Computed values

monoclinic Na2CuGaO4 [P2/m, monoclinic] (element: Ga) was studied in r2SCAN+U, harmonic, where its 1D u_rms(Ga) at 298 K (r2SCAN+U) equals 0.079 Å.